When TiW2Cu2 in P4/nmm is calculated with PBE, the volume is 15 Å³/atom.